We ran LDA on TiZrHfN3 in P3m1 (uniaxial strain ∥ [0001]: +2%, transverse dimensions constant) and found that its density of states N(E) averaged over approximately EF ± 0.2 eV is 0.343 states/eV per atom.
We ran LDA on TaW3Mo2 in Cm (-2% uniaxial strain along [010]) and found that its density of states N(E) averaged over approximately EF ± 0.2 eV is 0.421 states/eV per atom, its strain energy is 7.098 meV/atom and its σ_uniaxial (tensile > 0) is -7.191 GPa.
When Rh4NbScLi2 in R-3m is calculated with PBE, the density of states N(E) averaged over approximately EF ± 0.2 eV is 0.494 states/eV per atom.
When Al3Y in Fm-3m is calculated with PBEsol, the density of states N(E) averaged over approximately EF ± 0.2 eV is 0.586 states/eV per atom.
We ran LDA on CuNi2Co in C2/m ((001)-plane biaxial strain: -2%) and found that its density of states N(E) averaged over approximately EF ± 0.2 eV is 1.086 states/eV per atom, its average vF is 2.525 10⁵ m/s, its spin polarization near EF is -66.97 % and its maximum atom-resolved spin moment is 1.551 μB.
We ran r²SCAN on TiZrHf2N4 in Cmmm and found that its density of states N(E) averaged over approximately EF ± 0.2 eV is 0.338 states/eV per atom.
We ran PW91 on tetragonal CoLa2O4 in I4/mmm and found that its density of states N(E) averaged over approximately EF ± 0.2 eV is 0.469 states/eV per atom, its spin polarization near EF is -66.26 % and its maximum atom-resolved spin moment is 1.805 μB. When CoLa2O4 (Cmce) is measured, the ordered moment is 2.9 μB (for Co).
When fluorite-type CuAl2 in Fm-3m is calculated with LDA, the density of states N(E) averaged over approximately EF ± 0.2 eV is 0.277 states/eV per atom and the average vF is 11.48 10⁵ m/s.
We ran r²SCAN on MoCrN2 in P-3m1 (under 2 GPa) (remark: doubtful) and found that its density of states N(E) averaged over approximately EF ± 0.2 eV is 0.634 states/eV per atom and its average vF is 4.609 10⁵ m/s.
We ran PBE on NbTaZr2N4 in P-6m2 ((11-20)-plane biaxial strain: +1.5%) and found that its density of states N(E) averaged over approximately EF ± 0.2 eV is 0.383 states/eV per atom, its strain energy is 8.758 meV/atom and its ⟨σ∥⟩ (tension positive) is 8.353 GPa.
We ran MS2 on Ni3CoSi4 in R3 and found that its density of states N(E) averaged over approximately EF ± 0.2 eV is 0.280 states/eV per atom.
When an isolated sheet of ReMoSe4 is calculated with MS2, the density of states N(E) averaged over approximately EF ± 0.2 eV is 0.460 states/eV per atom.
We ran BLYP on IrRu3 in Pmm2 and found that its density of states N(E) averaged over approximately EF ± 0.2 eV is 0.939 states/eV per atom and its average vF is 5.231 10⁵ m/s.
When a sheet of MoZrTaSe6 is calculated with LDA (VWN), the density of states N(E) averaged over approximately EF ± 0.2 eV is 0.607 states/eV per atom and the maximum atom-resolved spin moment is 0.000 μB.
We ran r²SCAN on NbPBr in P-6m2 (remark: doubtful) and found that its density of states N(E) averaged over approximately EF ± 0.2 eV is 0.389 states/eV per atom.
We ran MS2 on GaInNSb in Pmc21 (-2% uniaxial strain parallel to [001]) and found that its density of states N(E) averaged over approximately EF ± 0.2 eV is 0.113 states/eV per atom.